According to RPBE ΔSCF on r2SCAN+rVV10 geometries, a surface Ir atom (bonded to 9 Ir, and to N of the adsorbate; 0.1 Å above the adsorbate-free surface's top heavy atom) beside the adsorbed product of the step NMe2* → MeN=CH2* + H* (earlier: NMe2 is adsorbed alone) on pristine Ir(111) (θ = 0.98 nm⁻²) (remark: its lab check passed, but had no case like this; the product may have lower forms) has an Ir 4f7/2 core-level binding energy (CLBE, Fermi-level reference, aligned to one measured peak) of 60.68 eV and a XPS chemical shift of Ir 4f7/2 from the substrate component of -0.12 eV.